Cd2SrGe2 in I4/mmm, No. 139, (100)-oriented surface, 8.9 Å thick | HISS | theoretical E_gap 0.00 eV
RuSc6P2 in P31m, No. 157, neutral V_Sc (12-fold site), supercell size: 27 atoms | HSE06 | density of states within about 0.4 eV of the Fermi energy 0.603 states/eV per atom
Rh4HfLa2Ge3 in P-4m2, No. 115, neutral Hf_Rh (site 2 of 3), supercell size: 30 atoms | r²SCAN | density of states within about 0.4 eV of the Fermi energy 0.607 states/eV per atom
ordered Nb3Se0.5S1.5 in Amm2, No. 38 | GFN1-xTB (tight binding) (remark: doubtful: it relaxed to a cell whose proportions differ from the given one's by over 8%) | density of states within about 0.4 eV of the Fermi energy 1.683 states/eV per atom